Calculated properties

PBE0-D3(BJ) gives the gas-phase reaction ZrCp2Cl2 + HF → ZrCpFCl2 + CpH a magnitude of the imaginary frequency at the transition state of 801 cm-1, a breaking F-H bond length in the transition state of 1.231 Å, a breaking Zr-C bond length in the transition state of 3.661 Å, a length of the incipient C-H bond at the first-order saddle point of 1.324 Å and a length of the incipient Zr-F bond at the first-order saddle point of 2.079 Å.

rev-vdW-DF2 predicts that the carbon-depositing step COH* → OH* + C* on mixed aluminum/nickel-terminated NiAl(110) has a C-O bond length in the transition state (breaking bond) of 1.81 Å, a magnitude of the TS imaginary frequency with the slab atoms held fixed of 252 cm-1, a Q_ads^TS (Bader, net) of -1.81 e and a zero-point vibrational energy correction to the forward reaction barrier of -0.03 eV.

rev-vdW-DF2 predicts that Al–H bond scission of AlH* to Al* + H* over Cu(111) (remark: this method puts whole depositions too far uphill) has a reaction energy for separately adsorbed reactants and products of 0.23 eV.

r2SCAN with semicore states gives an In atom (bonded to 4 O at 2.00 to 2.10 Å) in amorphous indium gallium zinc oxide with an atomic ratio of In:Ga:Zn = 3:1:2 (defect-free, quenched sample 5) (remark: such values missed their lab check, which had only other elements; a learned potential made the glass) a C_Q(¹¹⁵In) of 250 MHz.

DFT-LDA predicts that perovskite SrTiO3 with 1 Zr for Ti in 4 formula units ((001) film at 0% biaxial strain, space group P1, pseudocubic axes a ≤ b) (remark: the same calculation in r2SCAN+rVV10 missed its lab check; for one orientation of the dopants; the cell is polar, so this may be a frozen ferroelectric's response; its symmetry isn't settled; r2SCAN+rVV10 missed a lab check of how strain shifts anatase's soft mode; omits the quantum motion that keeps real SrTiO3 non-polar) has a soft phonon frequency for polarization along a of 92 cm-1, a wavenumber of the soft transverse optical phonon polarised along b of 25 cm-1, an ω_soft (E ∥ c) of 56 cm-1, a fractional soft-mode contribution to ε_ion along a of 0.12, a proportion of the ionic dielectric response along b arising from the soft phonon of 0.18 and a fraction of the c-axis ionic permittivity due to the soft mode of 0.11.

DFT (PBEsol) predicts that o-HfO2 (Pbcn) (clamped to the polar phase's (001) plane at -3% biaxial strain, in its own lowest orientation) (remark: not checked against measurements) has a smallest pseudocubic lattice constant of 4.867 Å, a bpc (apc ≤ bpc ≤ cpc) of 5.071 Å and a longest edge of the pseudocubic cell of 5.800 Å.

DD-PBE0 predicts that (O2)_i in amorphous In–Ga–Zn–O (In:Ga:Zn = 2:1:1) (at a site beside a void where it rests at charge 0 as a triplet O2 molecule, with O bonded to Zn at 2.43 Å, and O bonded to no metal) (remark: a learned potential made the glass; not checked against measurements, and a related check on crystals missed; one site in one model) has a (-2/0) defect level below the bottom of the conduction band of 0.84 eV, a (-1/0) defect level below the bottom of the conduction band of 0.48 eV and a (-2/-1) defect level below the bottom of the conduction band of 1.20 eV.

r2SCAN+rVV10//rev-vdW-DF2 gives the reaction RuCp2* + O* → Ru(Cp)* + cyclo[CH(O)CHCHCHCH]* on Ru(0001) (remark: the same calculation in rev-vdW-DF2 missed its lab check; the path may rise further; only an estimate, as no saddle converged) an Ea relative to separately adsorbed reactants of 1.38 eV.

ωB97M-V/C-PCM//B3LYP-D4 gives the oxidation of SiH2(SiH3)-SiH3 (a cluster analogue of silicon) at its Si-Si linkage by H2O2 plus NH3 in aqueous media (3 further explicit waters, etchant at 1 mol/L, its parts already together, multistep oxidation) (remark: this method missed its lab check; the change with temperature is unreliable) a log10(k_Eyring/s⁻¹) per bond at 80 °C with 1 mol/L pre-associated etchant of -2.0.

r2SCAN meta-GGA gives an In atom (bonded to 5 O at 2.04 to 2.20 Å) in amorphous indium gallium zinc oxide with an atomic ratio of In:Ga:Zn = 5:1:3 (defect-free, quenched sample 4) (remark: such values missed their lab check, which had only other elements; a learned potential made the glass) a C_Q(¹¹⁵In) of 414 MHz and a quadrupolar asymmetry of 0.48.

optB86b-vdW on r2SCAN geometries gives interstitial Zn in TiAlN2 (titanium aluminum nitride) (I41/amd, No. 141) (an ordered alloy) (remark: not checked against measurements) a Zn defect formation energy (reference: elemental bulk Zn) of 9.33 eV.

PBEsol Born charges gives the cell's unreacted O-H bonds (5, held in place) around the step O-H* + Ru(EtCp)(dmpd) → O-Ru(EtCp)* + Hdmpd (dmpd = 2,4-dimethylpentadienyl) on (101)-oriented alpha-cristobalite SiO2 with 4.9 Q3 Si-OH surface sites per nm² (1.6 nm² cell) (remark: not checked against measurements; rough, from few k-points) a sum of the infrared intensities of their stretching vibrations before the step, for light polarized along the surface normal of 34 km/mol.